According to r2SCAN, cobalt diffusion along the Σ5 (310)[001] symmetric tilt grain boundary in fcc iridium (remark: this method missed its lab check) has a migration barrier of the Co interstitial or interstitialcy (along [001]) of 1.42 eV and a migration barrier of the Co interstitial or interstitialcy (along [1-30]) of 1.72 eV.